DFT (LDA) run on La2SbAs [No. 166] finished: density of states within about 0.2 eV of the Fermi level = 0.160 states/eV per atom, mean Fermi velocity = 4.627 10⁵ m/s
hybrid DFT (HSE06) run on Ti4PtZn [Cmmm], on the lattice of Hf4PtZn (remark: without LO-TO splitting) finished: highest zone-center phonon = 225 cm⁻¹
DD-r2SCANH run on La3YO4Br2I2 [No. 107] finished: theoretical band gap = 5.53 eV
Stillinger-Weber (force field) run on Cd3Hg2S5 [R3m], -3% uniaxial strain along [0001] finished: volume = 24.6 Å³ per atom
HISS run on Pb2Sn2Se3Te [Cm] (remark: doubtful) finished: hole mass (harmonic mean over directions) = 0.594 m_e
PET-MAD-S 1.6 (machine-learned potential) run on LaRh2Zn3 [No. 191], +2% uniaxial strain along [1-100] (remark: without LO-TO splitting) finished: highest zone-center phonon = 237 cm⁻¹
HSE06+D3(BJ) run on RuSe2 [C2/m], +2.4% shear strain between [001] and [010] (remark: doubtful: the gap is so narrow that the bands may be crossed or inverted) finished: theoretical smallest direct gap = 0.415 eV
PET-MAD-S 1.6 (machine-learned potential) run on YCu3Ga2 [No. 65] finished: formation energy = -0.43 eV per atom
DFT (PBEsol) run on double perovskite Ba2MgTeO6 finished: formation energy = -2.43 eV per atom
DFT (PBEsol) run on InGa3Al3N7 [R3m] finished: lowest optical phonon at the zone centre (negative if imaginary) = 59.60 cm⁻¹
PET-MAD-S 1.6 (machine-learned potential) run on Al3InSe4 [No. 221], +1.6% uniaxial strain along [110], other dimensions held (remark: without LO-TO splitting) finished: highest zone-center phonon = 190 cm⁻¹
hybrid DFT (HSE06) run on Cd3ZnO4 [No. 215], -0.5% biaxial strain in the (110) plane finished: lowest optical phonon at the zone centre (negative if imaginary) = 82.57 cm⁻¹